Computed values

Q: What does PBE give for RuZrCa2O6 (No. 87)?
A: The calculated band-gap energy is 0.0 eV.

Q: What does r2SCAN give for the Va_C (q = 0) defect in Hf3CN2 (No. 12) (supercell size: 30 atoms, reference: pure elements)?
A: The E_f is 2.5 eV.

Task: estimate the r2SCAN+rVV10 result for a neutral Cu-on-Bi antisite in BiCu (P63/mmc) (32-atom cell, Bi-rich) (remark: doubtful).
Answer: E_f 0.7 eV

Task: estimate the PBEsol result for tetragonal tungsten silicide(1 1 0) surface (6.8 Å thick layer).
Answer: DOS within ~0.2 eV of E_F 0.697 states/eV per atom

Q: What does optB86b-vdW give for ordered Sn0.125Ge0.625Si0.25 (No. 156)?
A: The DOS within ~0.4 eV of E_F is 0.093 states/eV per atom.

Task: estimate the MACE-MPA-0 (machine-learned potential) result for In3K(1 1 0) surface (No. 225) (8.0 Å thick layer).
Answer: surface energy per unit area 0.2 J/m2

Q: What does rev-vdW-DF2 give for PtFeSi2(0 0 1) surface (No. 4) (14.1 Å thick layer) (remark: doubtful)?
A: The calculated band-gap energy is 0.0 eV.

Q: What does r2SCAN give for NiRu3Si8 (Pm-3m)?
A: The DOS within ~0.4 eV of E_F is 0.429 states/eV per atom.

Task: estimate the PBE result for BiNiPdSb(11-20) surface (No. 156) (6.2 Å thick layer).
Answer: calculated band-gap energy 0.0 eV

Q: What does PBEsol give for InIr4Fe3 (No. 47)?
A: The V/N is 14 Å^3/atom.

Task: estimate the PET-OMat-S+D3(BJ) (machine-learned potential) result for a neutral Ga vacancy in Ag2InGaSe4 (I-4) (32-atom cell, from the pure elements).
Answer: E_f 3.2 eV

Q: What does PBEsol give for CoIrGeSi(1 0 0) surface (No. 4) (18.4 Å thick layer)?
A: The electron work function is 4.7 eV.